Calculated properties

Formula; Space group; Functional; Result; measured
beta-cristobalite-type germanium(IV) oxide; I-42d, tetragonal; GGA-PBE; "ρ 3.46 g/cm^3; energy above the convex hull of competing phases -389 meV atom⁻¹; cohesive energy per atom 4.92 eV atom⁻¹"; "GeO2 (phase not stated): cohesive energy = 340.9 kcal/mol (atomization energy per formula unit); GeO2 (tetragonal, P42/mnm): density = 6.24 g/cm³"
Cs2NiO3; Cmme, orthorhombic; r2SCAN+rVV10; "ρ 4.78 g/cm^3; energy above the convex hull of competing phases 47 meV atom⁻¹; cohesive energy per atom 3.76 eV atom⁻¹"; -
HfTiTe; P4/nmm; r2SCAN+rVV10; net spin moment 0.00 μB/atom; -
Cs2Ag2HfTe4; P4_2/mcm, tetragonal; GGA-PBE; atomic volume 38.4 A^3/atom; -
barium monosilicide (BaSi); Cmcm, orthorhombic; r2SCAN+rVV10; net spin moment 0.00 μB/atom; -
LaLuO3; Pnma; HSE; formation energy -3.60 eV atom⁻¹; -
YScGe; Cmcm, orthorhombic; r²SCAN; net spin moment 0.00 μB/atom; -
CsPdAgAs2; P21/m; r²SCAN; "ρ 5.57 g/cm^3; cohesive energy per atom 2.95 eV atom⁻¹; DOS(E_F) 0.49 per eV per atom"; -